r2SCAN+U predicts that CoLaSr₂O₅ (space group P2₁/m, No. 11) has a net magnetic moment μ of 0.0 Bohr magnetons per atom.